Within CCSD(T)//ωB97X-D3(BJ), the gas-phase ion-pair formation e⁻ + GaCl(NEt2) → Ga(NEt2)⁺ + Cl⁻ + e⁻ (remark: not checked against measurements) is found to have a minimum energy thermochemically required for the reaction at 0 K of 6.28 eV.
Within r²SCAN+rVV10, the etch step (*NH)(*O)SiF2 + HF(g) → (*NH)SiF3 + *OH (HF breaking the Si-O back bond, with a neighbouring group of the surface as the proton's relay; once the site has reacted with 1 HF) on amorphous Si₂N₂O terminated with 1.7 NH₂, 3.4 OH and 3.4 NH groups per nm² (at the Si that starts bonded to F at 1.58, F at 1.60, O at 1.62 and N at 1.68 Å, whose 1.62 Å bond breaks, 1.18 nm² cell) (remark: this method missed its lab check on barriers; a higher saddle may lie on the way; its edge-sharing tetrahedra may be unusually reactive; one patch of a glass that a learned potential made; one site of one small amorphous model; the surface is metastable, as it has a lower form) is found to have an E(TS) − E(adsorbed reactants) of 1.07 eV, a transition state energy E_TS referenced to the free reactants of 0.04 eV and an activation barrier in the backward direction from an intermediate of 0.85 eV.